Simulation summary

We ran rev-vdW-DF2 on Sc in place of one Si atom 4.5 Å below the Mo/Si-terminated tetragonal MoSi2(110) surface and found that its height h of Sc above the top atoms of the bare surface is -4.49 Å, its off-center displacement of Sc is 0.09 Å, its Sc–Si nearest-neighbour distance is 2.66 Å, its Sc–Mo nearest-neighbour distance is 2.68 Å, its Bader charge on Sc is 1.28 e and its maximum host-atom displacement is 0.15 Å.